{"formula": "O₂ adsorbed on amine-functionalized monoclinic HfO₂(001) with bridging NH₂ and bridging OH at 3.8 and 3.8 per nm², respectively", "case": "intact molecule, surface coverage 0.95 nm^-2", "xc": "r²SCAN+rVV10", "remark": "not checked against measurements; the surface is metastable, as it has a lower form", "adsorption energy (negative if bound) [eV]": -0.21}
{"formula": "SiMe3(OEt) adsorbed on bare Cu2O(111)", "case": "intact molecule, surface coverage 0.81 nm^-2", "xc": "HSE06-D3//r²SCAN+rVV10", "remark": "not checked against measurements", "adsorption energy (negative if bound) [eV]": -1.43}
{"formula": "adsorbed AlI(CH₃CH(CH₂)CH₃)2 on the aluminum-terminated (110) surface of Al₃Ti", "xc": "rev-vdW-DF2", "remark": "this method missed its lab check; some starts fell apart, so it may be short-lived", "adsorption energy E_ads (negative = bound) [eV]": -1.48, "formation energy referenced to solid Al and gas-phase CH₄, HI and H₂ [eV]": 2.62}
{"formula": "HfCp2Me2 adsorbed on α-cristobalite SiO2(101) with 2.4 OSiMe3 and 2.4 OH per nm²", "case": "coverage 0.61 per nm², intact", "xc": "r²SCAN+rVV10", "remark": "not checked against measurements; one of several forms of this termination", "adsorption energy (negative if bound) [eV]": -0.54}